{"compound": "Li₄BaZn", "space_group": "Cmmm", "method": "r2SCAN meta-GGA", "energy of formation [eV per atom]": -0.03}
{"compound": "Li₂HoYTe₄", "space_group": "P2/m", "method": "r2SCAN+rVV10", "bulk modulus [GPa]": 41}
{"compound": "Mo₁₂FeSi₃", "space_group": "Pmmm", "method": "r2SCAN meta-GGA", "energy of formation [eV per atom]": -0.23}
{"compound": "LaZr₂N₃", "space_group": "P3̄m1", "method": "r2SCAN meta-GGA", "volume [Å³ per atom]": 13.7}
{"compound": "Y₁₅CuTi₁₅WO₅₆", "space_group": "R3̄m", "method": "r2SCAN meta-GGA", "energy of formation [eV per atom]": -3.53}
{"compound": "Te₂O₅", "space_group": "P2₁", "method": "r2SCAN meta-GGA", "energy of formation [eV per atom]": -1.03}
{"compound": "Sc₂ZrRe₅", "space_group": "R3̄m", "method": "r2SCAN meta-GGA", "shear modulus [GPa]": 72, "Young's modulus [GPa]": 195}
{"compound": "TiWO₂(PO₄)₂", "space_group": "P4/n", "method": "r2SCAN+U+rVV10", "bulk modulus [GPa]": 65}
{"compound": "Sm₂YAu₃Sb₄", "space_group": "R3̄m", "method": "r2SCAN meta-GGA", "energy of formation [eV per atom]": -0.77}
{"compound": "Zn₂SiSe₄", "space_group": "I4̄", "system": "(1 1 2) surface plane", "method": "r2SCAN+rVV10", "surface energy [J/m²]": 0.68}
{"compound": "BaLaAlTiO₆", "space_group": "R3", "method": "r2SCAN meta-GGA", "volume [Å³ per atom]": 11.8}
{"compound": "AgInGeS4", "space_group": "Pna21", "system": "(120) surface", "method": "r2SCAN meta-GGA", "remark": "perhaps lowered by a distortion", "surface energy [J/m²]": 0.37}
{"compound": "VSbO4", "space_group": "C2/c", "method": "r2SCAN+rVV10", "calculated band gap [eV]": 2.03}
{"compound": "Y3Hf2Ge3", "space_group": "P63/mcm", "method": "r2SCAN meta-GGA", "energy of formation [eV per atom]": -0.79}
{"compound": "Sc₂Zr₄Pb₂C₅", "space_group": "P3̄m1", "method": "r2SCAN meta-GGA", "calculated band gap [eV]": 0.00}
{"compound": "ZnGa₁₄GeN₁₆", "space_group": "P4̄m2", "method": "r2SCANh", "energy of formation [eV per atom]": -0.59}